First-principles data

compound & space group & system & method & remark & result \\
\hline
AuLaSrGe & F$\bar{4}$3m & (110) surface plane, 5.3 Å film & r2SCAN & - & mean NN distance 3.104 angstrom; vertical distance between the film's topmost and bottommost nuclei 3.554 angstrom; minimum distance between any two atoms 3.003 angstrom \\
WMoTa$_{2}$Si$_{2}$C$_{6}$ & Cm & - & r2SCAN & - & incompressibility 223 GPa \\
MnPd4Al5 & P4/mmm & (110) surface, 6.4 Å film & PBEsol & - & surface energy γ 1.50 J m-2 \\
Sn3Ge2Si & Pmm2 & - & SCAN+rVV10 & - & density of states within about 0.4 eV of the Fermi energy 0.099 states/eV per atom \\
PtPd$_{7}$Ge$_{4}$Si$_{4}$ & Cm & far pair & r2SCAN+D3(BJ) & - & density of states within about 0.4 eV of the Fermi energy 0.249 states/eV per atom \\
HfTi3As2P2 & P3m1 & - & vdW-DF-cx & - & density of states within about 0.4 eV of the Fermi energy 0.384 states/eV per atom \\
MgLa2Rh4Si3 & P-4m2 & neutral Si vacancy (5-fold site), 30-atom cell, from the pure elements & r2SCAN & - & defect formation energy 3.26 eV \\
In$_{7}$P$_{6}$As & R3m & - & GFN1-xTB (tight binding) & - & Hill shear modulus 22.03 GPa; modulus of elasticity (Hill average) 59.45 GPa; elastic stiffness coefficient c$_{11}$ 99.33 GPa; elastic stiffness coefficient c$_{12}$ 52.18 GPa; elastic stiffness coefficient c$_{13}$ 45.58 GPa; elastic stiffness coefficient c$_{33}$ 105.9 GPa \\
Pt$_{3}$IrBa$_{2}$Ge$_{4}$ & P$\bar{4}$m2 & - & HSE12s & - & density of states within about 0.4 eV of the Fermi energy 0.449 states/eV per atom \\
Cu$_{6}$Ni & C2/m & - & MACE-MPA-0 (machine-learned potential) & without LO-TO splitting & top zone-centre optical mode 238 cm-1 \\
WP2 & C2/m & Nb substituting for W, 1 in 12 & r2SCAN & - & density of states within about 0.4 eV of the Fermi energy 0.319 states/eV per atom \\
Ba2As & Pnma & - & HSE06 & - & density of states within about 0.4 eV of the Fermi energy 0.583 states/eV per atom \\
HfGa2 & Cmmm & - & r2SCAN-L & - & computed band gap E$_{g}$ 0.00 eV \\
Mg6YTi & P4/mmm & - & WC & - & density of states within about 0.4 eV of the Fermi energy 0.821 states/eV per atom; spin polarisation in the vicinity of the Fermi level 2.54 %; largest single-site spin moment (m$_{max}$) 1.231 μ_B \\
InSiTe$_{3}$ & P$\bar{3}$1m & isolated sheet, 3 layers & rev-vdW-DF2 & - & EA 4.86 eV \\
YB & Cmcm & (100) surface plane, 8.8 Å film & optB86b-vdW & - & work function Φ 3.91 eV \\
Ga5P2Sb3 & Imm2 & - & r2SCAN-L & doubtful: it includes the strain energy of another functional's geometry & E$_{f}$ -0.29 eV/atom \\
KTlCl2 & P4/mmm & Rb substituting for K, 1 in 8 & PET-MAD-S 1.6 (machine-learned potential) & - & substitution energy -0.02 eV \\
Tl2MnCl2Br4 & I4/mmm & (101) surface, 17.1 Å film & HSE06 & - & net magnetization 0.33 Bohr magnetons per atom \\
AlTa$_{2}$ & I4$_{1}$/amd & titanium dopant on a tantalum site (next to 6 Al and 6 Ta), 1 in 16 & r2SCAN+SOC & - & density of states within about 0.4 eV of the Fermi energy 0.508 states/eV per atom \\
CaGe$_{3}$ & I4/mmm & (101) surface plane, 12.6 Å film & HSE06 & doubtful: it includes the strain energy of another functional's geometry & surface energy γ 0.59 J m-2 \\
orthorhombic Ba2SiO4 & Pnma & Fe substituting for Si, 1 in 4 & r2SCAN+rVV10 & - & substitution energy 5.95 eV \\
PuGa2 & Fd-3m & - & PBEsol & - & atomic volume 18.5 Å^3/atom \\
Co$_{2}$Se$_{3}$ & R$\bar{3}$c & (0001) surface plane, 5.2 Å film & PBEsol & - & mean NN distance 2.260 angstrom; vertical distance between the film's topmost and bottommost nuclei 2.867 angstrom; minimum distance between any two atoms 2.094 angstrom \\